Computed values

According to RPBE, the Si self-interstitial (Si_i) in LuSi (Cmcm, No. 63) (remark: the same calculation in r2SCAN missed its lab check on diffusion in compounds) has a migration barrier along the a axis of 1.30 eV, an Ea for diffusion ∥ a, including the formation energy, stoichiometric material at 300 °C of 4.47 eV, an activation energy for migration along [010] of 1.31 eV, an activation energy for diffusion along b (formation + migration), stoichiometric crystal at 300 °C of 4.48 eV, a migration barrier along c of 0.93 eV and an activation enthalpy for diffusion parallel to c, ΔHf + ΔHm, at stoichiometry and 300 °C of 4.09 eV.

According to r²SCAN, Al in an interstitial position (Al_i) in wurtzite GaN (lowest-energy state along the hop path) (remark: a rival form or path lies close; not checked against measurements) has a minimum eigenvalue of the elastic dipole tensor P(q = +1), electron chemical potential at the VBM (positive for a defect that expands the host) of 11.9 eV, an intermediate principal value of the force dipole tensor (elastic dipole, positive for dilation of the crystal) in the +1 charge state, EF at the valence band top of 18.7 eV and a largest elastic dipole eigenvalue at charge +1, Fermi energy at the valence-band maximum (positive if the lattice expands) of 35.2 eV.

At the r²SCAN level, low-density amorphous SiO2 with a single Zn interstitial (for q = +2, averaged over cells with only the lowest-energy site of each counted) (remark: this method missed its lab check; the glass is a bond-switching model) shows a dNN of Zn of 1.98 Å.

According to LAK ΔSCF on r2SCAN geometries, a Zn atom (neighbours O at 1.89, 1.96 and 2.11 Å; H at 1.59 Å; nearest metal Ga at 2.92 Å; 1.59 Å from the defect) at interstitial H (charge -1; as H on metal; nearest metals Zn at 1.6 Å, In at 1.9 Å, Zn at 2.6 Å, Ga at 3.0 Å and In at 3.3 Å) in amorphous-phase InGaZnO4 (remark: not checked against measurements; a learned potential made the glass; usually not the lowest form at this charge; without the cell's charged background, about 0.2 eV higher per unit of positive charge) has a Zn 2p XPS binding energy shift vs. the mean over Zn atoms in the defect-free film of -0.05 eV.

According to r2SCAN+rVV10, an S atom (in C2H5S; bonded to C, and to Ga of the surface; accepting an H bond from O) of the adsorbed product of the step OH* + EtSH → SEt* + H2O on hydroxylated β-Ga2O3(010), with 5.8 terminal OH and 5.8 bridging OH per nm² (coverage 0.73 per nm²) (remark: the product may have lower forms) has a bond distance R(S–C) of 1.83 Å, a S–Ga(surf) bond length of 2.29 Å, a H···A contact length of the accepted hydrogen bond (D = O) of 2.24 Å and a z coordinate relative to the highest non-hydrogen atom of the slab without adsorbate of 0.1 Å.

At the rev-vdW-DF2//r2SCAN+rVV10 level, the removal of one surface atom as AlH3(g) on Al(100) slab, initially bare, with H surface coverage of 12.6 atoms per square nanometre (1.27 nm² surface cell) (remark: not checked against measurements; an upper bound) shows a lowest-energy removal cost among the sites examined, any ligands taken off the surface of 1.62 eV.

According to r²SCAN, a substitutional Tl atom (TlSi) in diamond cubic Si (Fd-3m, No. 227) (most stable configuration of each charge state) has a V_rel (q = -1, EF = VBM) of 12.1 Å3, a relaxation volume for q = -1, EF at the CBM of 14.9 Å3, a change in formation energy per unit tensile biaxial strain in the (001) plane for charge state -1 with the Fermi level at the valence band maximum of -93 meV/% and a formation energy change per unit tensile strain under [110] uniaxial stress, q = -1, EF at the valence band maximum of -43 meV/%.

According to HSE06 on r2SCAN geometries, a Zn atom (bonded to 4 O at 1.93 to 2.04 Å) (the lower in coupling of 2 such) in amorphous 5:1:3 indium-gallium-zinc oxide (quenched, defect-free, sample ID 3) (remark: such values missed their lab check; a learned potential made the glass) has a ⁶⁷Zn NQCC (C_Q) of -12.6 MHz.